r2SCAN on r2SCAN+rVV10 geometries predicts that a Pca2_1 Hf<sub>0.5</sub>Zr<sub>0.5</sub>O<sub>2</sub> (111) slab in vacuum (6 cation layers) (polar axis along c, alternating Hf/Zr layers, 2 OH⁻ added to the positive face and 2 H⁺ to the negative face per 1×2 cell (91 Å²)) (remark: not checked against measurements; sensitive to the arrangement of H) has a vacuum-level shift on going from the negatively to the positively polarised face of 0.64 eV.
HSE06 + Boltzmann transport with a constant mean free path gives C49 HfSi<sub>2</sub> in Cmcm, orthorhombic (r2SCAN cell and atomic positions, with b > a > c) (remark: the same calculation in r2SCAN missed its lab check; so anisotropic that a polycrystal's value can lie far from the mean) a normal Hall coefficient at 295 K (low field along a, negative for n-type conduction) of -20.3 ×10⁻¹⁰ m³/C, an ordinary Hall coefficient for B ∥ b and ω<sub>cτ</sub> ≪ 1 at 295 K (R<sub>H</sub> < 0 for electrons) of -6.40 ×10⁻¹⁰ m³/C, a low-field ordinary Hall coeff. (295 K, B ∥ c, n-type negative) of -22.0 ×10⁻¹⁰ m³/C and an orientation-averaged normal Hall coefficient at 295 K (low field, negative for n-type conduction) of -16.3 ×10⁻¹⁰ m³/C.
B2GP-PLYP-D3(BJ)//ωB97X-D3(BJ) gives dissociative ionization of gaseous CF<sub>3</sub>CH<sub>2</sub>OCF<sub>2</sub>CHF<sub>2</sub> by electron impact to give CF<sub>3</sub>CH<sub>2</sub>OCF<sub>2</sub> + CHF<sub>2</sub>⁺ + 2 e⁻ (parent molecule: 1,1,2,2-tetrafluoroethyl 2,2,2-trifluoroethyl ether) (remark: this method's mean absolute error is over its lab check's limit) a 0 K thermochemical limit for the reaction of 12.60 eV.
DFT-r2SCAN gives Zn_Ga at the (0001) I2 stacking fault in GaN in P6<sub>3</sub>mc, hexagonal (defect charge of -1) (remark: not checked against measurements) a dopant segregation energy at the site closest to the fault plane, taken from the side of the polar fault with the lower dopant energy, negative values meaning segregation is favored of 0.078 eV and a minimum segregation energy over sites near the planar fault, for the side of the polar fault on which the defect has the lower energy, negative if bound to the fault of 0.004 eV.
RPBE predicts that half-Heusler NiZnSb (remark: not checked against measurements) has an electron-phonon coupling constant λ of 0.353, a transport electron-phonon coupling constant λ<sub>tr</sub> of 0.350 and a logarithmic mean phonon energy, ω<sub>log</sub> of 12.9 meV.
LAK on r2SCAN geometries gives an In atom (bonded to 5 O; 2.71 Å from the defect) at interstitial H (charge -1; as a hydroxyl; nearest metals Zn at 2.5 Å, In at 2.7 Å, In at 2.7 Å, Zn at 3.1 Å and In at 3.3 Å) in amorphous InGaZnO4 of low density (5.24 g/cm³) (remark: such values missed their lab check, which had only other elements; a learned potential made the glass; it may ionize in a larger cell; metals trap two of the electrons, and in HSE06 such forms are almost never as stable as charge +1; includes a lasting rearrangement of the glass; the sign means little, as η is near 1) a ¹¹⁵In NMR quadrupolar coupling parameter C_Q of -240 MHz.
ωB97M-V//ωB97X-D3(BJ) gives gaseous Zr(NH2) (name: amidozirconium) (remark: a ground state's spin is unsure) an energy change on structural relaxation of the cation after vertical ionization of -0.02 eV.
ωB97X-D3(BJ) predicts that the entrance-channel complex of the gas-phase RhCl3 + Al(C2H5)3 → Rh(C2H5)Cl2 + Al(C2H5)2Cl exchange reaction (singlet) has a d(Al–Cl) for the bond formed by the reaction of 3.53 Å and a Mayer bond order of the Al–Cl bond formed in the reaction of 0.00.
PBEsol on HSE06 geometries gives F on C's site next to a vacancy of C in 4H-SiC in P63mc (4H polytype, charge +2, spin 1/2, on the quasi-cubic site of C and the quasi-cubic site of C, about C1 symmetry, nucleus: Si with 3 C at 1.86 to 1.91 Å and 1 Si at 2.60 Å, 3.2 Å from the atom with the most spin) a spin-up minus spin-down electron count in the atom's Voronoi cell of 0.165 electrons.
DFT-r2SCAN predicts that an In atom (bonded to 5 O; 2.87 Å from the defect) at an O vacancy holding one H (charge +1; as H on metal; the missing O was bonded to 1 In and 2 Ga; nearest metals Ga at 1.9 Å, In at 2.0 Å, Ga at 2.9 Å, In at 3.1 Å and Zn at 3.3 Å) in a-InGaZnO (In:Ga:Zn = 1:2:1) (remark: not checked against measurements; a learned potential made the glass; includes a lasting rearrangement of the glass; without the cell's charged background, about 0.2 eV higher per unit of positive charge; with the core hole its sign may differ) has an In 1s binding energy shift in the initial-state approximation, relative to the In mean in the pristine film of 0.59 eV and an In 1s binding energy shift without final-state effects, relative to the same atom in the absence of the defect of 0.06 eV.
scalar-relativistic ωB97M-V gives the Ge–Zr pair (neutral atoms, isolated) (pair energy minus the sum of the isolated-atom energies, lowest state found) (remark: not checked against measurements) an interaction energy ΔE<sub>int</sub> at 0.3 Å of 8172.8 eV, an interaction energy ΔE<sub>int</sub> at 0.35 Å of 5517.5 eV, an interaction energy ΔE<sub>int</sub> at 0.4 Å of 3820.7 eV, an interaction energy ΔE<sub>int</sub> at 0.45 Å of 2730.1 eV, an interaction energy ΔE<sub>int</sub> at 0.5 Å of 2018.5 eV and an interaction energy ΔE<sub>int</sub> at 0.6 Å of 1093.5 eV.
DFT-HSE06 predicts that nitrogen vacancy (V_N) in the vicinity of the Si<sub>3</sub>N<sub>4</sub>/Si(111) interface (a-Si<sub>3</sub>N<sub>4</sub> side, 3.6 Å from interface 2, site with 3 Si nearest neighbors) (remark: one site in one model; one charge is only metastable; the glass itself may hold the carrier; includes a wider rearrangement of the stack; the carrier is trapped on other atoms nearby; its rebonding leaves an atom further out short of a bond; not converged with the cell's size; this method missed its lab check; includes rebonding) has a defect level for the vertical transition from charge 0 to +1, measured from the silicon valence band edge of 0.06 eV, a relaxation energy after the vertical transition from charge 0 to +1 of 1.37 eV and a configuration coordinate displacement ΔQ for the +1/0 transition of 10.6 amu^½ Å.
LDA on r2SCAN+rVV10 geometries gives La_Zr–V_O pair at the 180° (100) DW in polar o-phase ZrO<sub>2</sub> (Pca2_1) (with the tetragonal pattern reversed and the polar layers in register, charge +1, defect at (0, 0, 0) and (0.25, -0.25, 0.25) of the non-polar parent's cell, 3-fold O site, one defect per 51 Å² of wall) (remark: not checked against measurements; the wall slides freely from some places; uncorrected for its images' field, which can attract the wall) an energy of attraction between the defect and the domain wall (negative if they repel) of 1.277 eV.
optB88-vdW//rev-vdW-DF2 predicts that HI* + Br* → HBr* + I* on Mo(110) (6.2 Br/nm² precoverage) (cell cross-section 1.12 nm^2) (remark: the same calculation in rev-vdW-DF2 missed its lab check on clean surfaces' barriers; the layer rearranges into a higher form than its reference, and a lower one may exist; the path may rise further; only an estimate, as no saddle converged) has an E<sub>act</sub> vs. separately adsorbed reactants of 0.98 eV and an E<sub>a</sub> of the reverse step, with the products adsorbed apart as the reference of 0.99 eV.
DFT (LDA) gives Hf<sub>0.5</sub>Zr<sub>0.5</sub>O<sub>2</sub>:Sb (Pca2₁, 12.5% cation-site substitution, 3.12% of O sites vacant for charge balance) (no applied stress, Hf<sub>14</sub>Zr<sub>14</sub>Sb<sub>4</sub>O<sub>62</sub> quasirandom supercell (one configuration), homogeneous reversal via polar-spacer layer interchange) (remark: not checked against measurements) a switching barrier E<sub>b</sub> of 35.0 meV per formula unit, an energy difference between the reversed and initial states at fixed dopant positions of 28.6 meV per formula unit and a ferroelectric polarization P<sub>s</sub> along c, half of the total reversal 2P_s of 43.6 μC/cm2.
r2SCAN+rVV10 with HSE06 band edges predicts that a Br atom occupying a S lattice site (Br<sub>S</sub>) in 2H-WS<sub>2</sub> in P6<sub>3</sub>/mmc, hexagonal (optimal growth conditions for doping, Br at -1.08 eV and S at -1.37 eV on a chemical-potential scale where the pure elements are 0) (remark: not checked against measurements) has a formation energy at the VBM for charge state +1 of 0.85 eV, a formation energy at the VBM for charge state 0 of 2.00 eV and a midgap formation energy of 1.64 eV.